DFT results

- S1 Se3 Zr2 (Pmm2, No. 25): HSE06+D3(BJ) (remark: doubtful) calculated band gap 0.34 eV
- D03 Cu₃Al, biaxial ε∥ = -0.75%, (110) plane: EAM (force field) energy relative to the unstrained cell 1.560 meV/atom, mean in-plane stress, positive in tension -3.083 GPa
- C2 Ge1 Nb1 (P3m1, No. 156), biaxial ε∥ = -2%, (0001) plane: r2SCAN lattice constant a 3.237 Å, lattice constant c 22.53 Å, density 6.159 g/cm³, mean distance to the nearest neighbour 2.006 Å, shortest distance from C to its first shell of neighbours 1.974 Å, longest distance from C to its first shell of neighbours 2.174 Å
- Au5In (P4/mmm): PET-OMat-S (machine-learned potential) shear modulus (Hill average) 13.31 GPa, Young's modulus (Hill average) 38.35 GPa, energy relative to the R32 structure 18.24 meV/atom, Poisson's ratio (Hill average) 0.441